Within r²SCAN with HSE06's shift, Si0.45N0.3H0.25 glass (mass density 2.407 g cm⁻³) (remark: a learned potential made the glass; this method failed a lab check: refractive index) is found to have a refractive index at 633 nm of 2.626. Within r²SCAN with HSE06's shift, SiO2-La2O3-Al2O3 glass (molar ratio 78.8:12.7:8.5) (remark: a learned potential made the glass) is found to have a refractive index at 633 nm of 1.626. Zn0.68Sn0.25In0.07O1.285 glass was studied in r²SCAN with HSE06's shift (remark: a learned potential made the glass), where its refractive index at 633 nm equals 2.083. In2O3-HfO2-Ga2O3 glass (molar ratio 38.5:46.2:15.4) was studied in r²SCAN with HSE06's shift (remark: a learned potential made the glass), where its refractive index at 633 nm equals 2.037. SiO2-La2O3-MgO glass (molar ratio 59.2:18.3:22.5) was studied in r²SCAN with HSE06's shift (remark: a learned potential made the glass), where its refractive index at 633 nm equals 1.738. SnO2-ZnO-MgO-Ga2O3 glass (molar ratio 33.5:32.4:25.9:8.1) was studied in r²SCAN with HSE06's shift (remark: a learned potential made the glass), where its refractive index at 633 nm equals 1.967. Within r²SCAN with HSE06's shift, Sn0.65Ga0.29In0.06O1.825 glass (remark: a learned potential made the glass) is found to have a refractive index at 633 nm of 2.054. amorphous Sn30Ga29In29Zn12 oxide was studied in r²SCAN with HSE06's shift (remark: a learned potential made the glass), where its refractive index at 633 nm equals 2.052. Si0.24B0.37H0.39 glass (mass density 2.020 g cm⁻³) was studied in r²SCAN with HSE06's shift (remark: a learned potential made the glass; this method failed a lab check: refractive index), where its refractive index at 633 nm equals 3.251. Si40H36N19O5 glass (mass density 2.348 g cm⁻³) was studied in r²SCAN with HSE06's shift (remark: a learned potential made the glass; this method failed a lab check: refractive index), where its refractive index at 633 nm equals 2.555. Sn0.46Zn0.42In0.12O1.52 glass was studied in r²SCAN with HSE06's shift (remark: a learned potential made the glass), where its refractive index at 633 nm equals 2.078. In2O3-ZnO-Al2O3 glass (molar ratio 27.9:52.9:19.1) was studied in r²SCAN with HSE06's shift (remark: a learned potential made the glass), where its refractive index at 633 nm equals 1.960. amorphous In74Zn26 oxide was studied in r²SCAN with HSE06's shift (remark: a learned potential made the glass), where its refractive index at 633 nm equals 2.161. In0.4Ga0.36Zn0.24O1.38 glass was studied in r²SCAN with HSE06's shift (remark: a learned potential made the glass), where its refractive index at 633 nm equals 2.025. Within r²SCAN with HSE06's shift, In2O3-ZnO-GeO2 glass (molar ratio 36.1:50.3:13.6) (remark: a learned potential made the glass) is found to have a refractive index at 633 nm of 2.079. Within r²SCAN with HSE06's shift, amorphous Zn42Sn31Ga22In5 oxide (remark: a learned potential made the glass) is found to have a refractive index at 633 nm of 2.048. Within r²SCAN with HSE06's shift, amorphous In71Zn29 oxide (remark: a learned potential made the glass) is found to have a refractive index at 633 nm of 2.166. Sn0.53In0.36Zn0.11O1.71 glass was studied in r²SCAN with HSE06's shift (remark: a learned potential made the glass), where its refractive index at 633 nm equals 2.102. amorphous Sn62Ga27Al6Zn5 oxide was studied in r²SCAN with HSE06's shift (remark: a learned potential made the glass), where its refractive index at 633 nm equals 2.018. amorphous Zn75Sn13Ga12 oxide was studied in r²SCAN with HSE06's shift (remark: a learned potential made the glass), where its refractive index at 633 nm equals 2.048. Si0.92H0.08 glass (mass density 2.230 g cm⁻³) was studied in r²SCAN with HSE06's shift (remark: a learned potential made the glass; this method failed a lab check: refractive index), where its refractive index at 633 nm equals 4.146. Within r²SCAN with HSE06's shift, amorphous Zn69In20Ga6Si5 oxide (remark: a learned potential made the glass) is found to have a refractive index at 633 nm of 2.043. Within r²SCAN with HSE06's shift, Zn0.5In0.29Ga0.21O1.25 glass (remark: a learned potential made the glass) is found to have a refractive index at 633 nm of 2.054. Within r²SCAN with HSE06's shift, In0.52Ga0.39Zn0.09O1.455 glass (remark: a learned potential made the glass) is found to have a refractive index at 633 nm of 2.038.